formula	space group	case	functional	result
SrTaF₇(010) slab	P2₁/m, no. 11	slab thickness = 10.8 Å	PBEsol	E_vac − E_CBM 3.86 eV
Ta₃Nb₅P₈	P1, no. 1	-	HSE06	calculated HOMO-LUMO gap 0.071 eV
ScNiCu(110) slab	I4mm, no. 107	slab thickness = 9.0 Å	HSE06	work function φ 3.60 eV
CaAu6Ge2	P4/mmm	-	LDA	average DOS within approximately ±0.4 eV of the Fermi level 0.309 states/eV per atom